GW (G₀W₀@PBE) predicts that GeSi2 in P3m1, trigonal has a calculated band gap of 1.02 eV.
PET-OMAD-S (machine-learned potential) predicts that AlC2LuSn in P-4m2, tetragonal has a volume of 17.0 Å³/atom.
HSE06+D3(BJ) predicts that wurtzite GaN ((0001)-plane biaxial strain: +2%) has a calculated band gap of 2.71 eV. In experiments on unstrained GaN (wurtzite, P63mc), the band gap is 3.39 eV (298 K).
SevenNet-l3i5 (machine-learned potential) gives La4Pd3O10 in I4/mmm (remark: without LO-TO splitting) a highest zone-center phonon frequency of 550 cm-1.
PET-OMat-S (machine-learned potential) gives ordered Ga0.5Al0.5N in P4/mmm, tetragonal a volume of 9.1 Å³/atom.
PET-OMat-S (machine-learned potential) gives CoPd in P4/mmm, tetragonal a volume of 13.3 Å³/atom.
PBE predicts that Al2AsP in P-4m2 (+1.5% uniaxial strain along [001]) has an energy relative to the unstrained cell of 1.210 meV/atom and a uniaxial stress, positive in tension of 1.186 GPa.
PBEsol gives CeIr3B2 in P6/mmm (on the lattice of LuIr3B2) a mean distance to the nearest neighbour of 2.349 Å and a mean distance from the Ce site to its 20 nearest neighbours of 3.110 Å.
PBE predicts that ordered Zr0.5Ti0.5O2 in I-4m2, tetragonal (uniaxial strain ∥ [001]: +1.5%) has a hole mass (harmonic mean over directions) of 3.175 m_e, an energy relative to the unstrained cell of 0.970 meV/atom and a uniaxial stress, positive in tension of 1.740 GPa.
r²SCAN+D3(BJ)-ATM predicts that Ag3Cu3Sn2 in P4mm, tetragonal has a density of states within about 0.2 eV of the Fermi level of 0.275 states/eV per atom.
PBEsol predicts that NbP in I41md (+1.5% biaxial strain in the (100) plane) has a lowest optical phonon at the zone centre (negative if imaginary) of 181.9 cm⁻¹.
PET-OMAD-S (machine-learned potential) predicts that Ag5CdGe2 in Pmm2 has a shear modulus (Hill average) of 16.08 GPa and a Young's modulus (Hill average) of 45.69 GPa.